At the scalar-relativistic CCSD(T) level, the S–Sc pair (neutral atoms, isolated) (lowest electronic state found, unrestricted calculation) (remark: unlike r2SCAN's) shows a net number of unpaired spins at a separation of 1.2 Å of 1.